{"formula": "OH-terminated m-HfO2(001) (7.6 bridging OH nm⁻²)", "case": "surface Hf atom (bonded to 6 O; 1.6 Å below the adsorbate-free surface's top heavy atom) beside the adsorbed product of the step O-H* + (O)2Hf(NMe2)2* → (O)3Hf(NMe2)* + HNMe2 (earlier: Hf(NMe2)4 binds at O-H and loses NMe2 as HNMe2, then the grafted group loses NMe2 as HNMe2 to another O-H), coverage 0.95 per nm²", "xc": "HSE06 ΔSCF on r2SCAN+rVV10 geometries", "remark": "its lab check passed, but had no case like this; its calibration, in a metal, may not carry over; the product may have lower forms; less sure for a transition metal in a compound", "Hf 4f7/2 binding energy (referenced to the vacuum level of the adsorbate-free surface, calibrated to one measured line) [eV]": 21.42}